At the r2SCAN on r2SCAN+rVV10 geometries level, a surface Ru atom (bonded to 6 Al and 4 Ru, and to 2 C of the adsorbate; 0.1 Å above the adsorbate-free surface's top heavy atom; one of 2 alike) beside intact adsorbed pyrrole on clean RuAl(110) surface (surface coverage 1.00 nm⁻²) shows a ground-state QTAIM charge of Ru of -1.45 e and a Bader charge on Ru in the core-hole state, including the charge of the hole of -1.36 e.

According to r2SCAN on r2SCAN+rVV10 geometries, a surface Ru atom (bonded to 9 Ru, and to C of the adsorbate; 1.1 Å below the adsorbate-free surface's top heavy atom) beside reacted GaEt3 (split into C4H10Ga (on Ru) and C2H5 (on Ru)) on Ru(0001) with a quarter monolayer of atomic oxygen adsorbed at hcp hollows in a (2×2) arrangement (surface coverage 0.99 nm⁻²) (remark: other products may be lower) has a ground-state QTAIM charge of Ru of 0.13 e and a Bader charge on Ru in the core-hole state, including the charge of the hole of -0.20 e.

At the r2SCAN meta-GGA level, Ru interstitial in a-Ta4N5 (starting positions at the largest voids, after relaxation, mean over sites) (remark: a learned potential made the glass) shows an atoms-in-molecules (AIM) charge on Ru at the saddle of the easiest diffusion jump of 0.05 e, a Bader volume of Ru at the saddle point of the lowest-barrier hop of 17.1 Å³, a magnetic moment on Ru at the transition state for the lowest-energy-barrier hop of 0.0 Bohr magnetons and a nearest-neighbour distance of Ru at the saddle point of the lowest-barrier hop of 2.08 Å.

According to r2SCAN meta-GGA, Ru interstitial in a-HfSiO4 (in the +2 charge state, mean over the most stable site of each cell) (remark: a learned potential made the glass) has a net Bader charge of Ru of 1.24 e and a net magnetic moment (spin) of 2.7 Bohr magnetons.

According to r2SCAN meta-GGA, Ru substituted at the W position in non-crystalline W39Si23N38 (unweighted average over sites) (remark: a learned potential made the glass) has a net Bader charge of Ru of -0.17 e, a Bader atomic volume of Ru of 16.7 Å³, a local moment on the Ru atom of 0.0 Bohr magnetons and a d_min(Ru–X), X = any neighbouring atom of 2.06 Å.

According to r2SCAN meta-GGA, Ru migration by the interstitial mechanism in Nb (space group Im-3m) has a q_Bader(Ru) at the transition state of -1.43 e, a transition-state ruthenium magnetic moment of 0.0 Bohr magnetons, a V_rel (saddle point) of 22.9 Å³ and a shortest Ru-Nb interatomic distance at the saddle point of 2.31 Å.

At the r2SCAN+rVV10 level, Ru single atom + V_S(top) + V_S(bottom), same column, in free-standing 1H-WS2 monolayer (at its final position after adsorption) shows a net Bader charge of Ru of 0.07 e, a Hirshfeld atomic spin moment, Ru of 1.82 Bohr magnetons, a net magnetic moment (spin) of 2 Bohr magnetons and a shortest Ru–W distance d_min of 2.60 Å.

At the r2SCAN on r2SCAN+rVV10 geometries level, a Ru atom (in C8H10O2Ru; bonded to 6 C, and to N of the surface) of the adsorbed product of the step Ru(dmbd)(CO)3 → Ru(dmbd)(CO)2* + CO (dmbd = 2,3-dimethylbutadiene) on β-Si3N4(0001) slab terminated by 6.0 NH2 and 6.0 NH per square nanometer of surface (surface coverage 0.67 nm⁻²) (remark: the product may have lower forms) shows a ground-state QTAIM charge of Ru of 0.76 e, a Bader charge on Ru in the core-hole state, including the charge of the hole of 0.42 e and a change in adsorbate Bader electron population from the ground state to the core-hole state (overestimates electron transfer) of 0.17.